We ran r2SCAN with HSE06 band edges on the point defect Al_{Ga} in CuAu-ordered GaAlAs2 (in the growth regime where the defect forms most readily) and found that its formation energy with Fermi level in mid gap is -0.01 eV. We ran r2SCAN+rVV10 with HSE06 band edges on the point defect Sb_{Ga} in GaAl2Sb3 [Cc] (in the growth regime where the defect forms most readily) (remark: further charges may be stable) and found that its formation energy with Fermi level in mid gap is 1.76 eV. We ran r2SCAN with HSE06 band edges on Al on Zr's site in Ca2ZrTiSi2O10 [P-1] (in the growth that favours it most) and found that its formation energy with Fermi level in mid gap is 0.70 eV. We ran r2SCAN with HSE06 band edges on the point defect C_{P} in Li3P7 [P212121] (Wyck. 4a, frac. coords. 0.03 0.93 0.23, most defect-favoring growth limit) and found that its formation energy with Fermi level in mid gap is 1.93 eV. When the point defect La_{Y} in La3YO6 [Ia-3] (in the growth regime where the defect forms most readily) is calculated with r2SCAN with HSE06 band edges (remark: Its formation energy is below zero at every Fermi level, so either the crystal takes up this defect in bulk, or a competing phase that would limit it isn't listed), the formation energy with Fermi level in mid gap is -0.21 eV. When the point defect N_{O} in PbUO2(SeO3)2 [Pmc21] (growth environment most conducive to this defect, lattice site 4c (0.35, 0.35, 0.61)) is calculated with r2SCAN with HSE06 band edges, the formation energy with Fermi level in mid gap is 3.84 eV. We ran r2SCAN with HSE06 band edges on the point defect Ni_{Al} in Al2AsP [P-4m2] (in the growth regime where the defect forms most readily) and found that its formation energy with Fermi level in mid gap is 1.86 eV. We ran r2SCAN with HSE06 band edges on the point defect N_{O} in BaZn3V2O8(OH)2 [R-3m] (growth environment most conducive to this defect, lattice site 6c (0, 0, 0.21)) (remark: By its imaginary polar vibration the perfect crystal would distort at 0 K, and these numbers are for the undistorted form) and found that its formation energy with Fermi level in mid gap is 2.85 eV.